r2SCAN predicts that the F-43m SiGe host with vanadium incorporated at 1.56% of the germanium lattice positions (3.7×10²⁰ cm⁻³) (ordered alloy, periodic array of neutral dopants, at the undoped r2SCAN lattice, no spin-orbit coupling) (remark: the same calculation in HSE06 missed its lab check) has an optical effective mass of the holes of 0.381 m_e and a unscreened plasma energy of 1.15 eV.
HSE06 on r2SCAN geometries predicts that GaP (F-43m) with Ge on 6.25% of the P sites (1.5×10²¹ cm⁻³) (periodic array of neutral dopants, at the undoped r2SCAN lattice, no spin-orbit coupling) (remark: this method missed its lab check; the mass is rough, as the band is strongly mixed) has an optical effective mass of the holes of 0.457 m_e and a unscreened plasma energy of 2.16 eV.